With SevenNet-0 (machine-learned potential), we obtain for a neutral Ga vacancy (site 3 of 3) in InGa2AlAs4 (Pmm2) (32-atom cell, from the pure elements) a defect formation enthalpy ΔHf of 1.93 eV.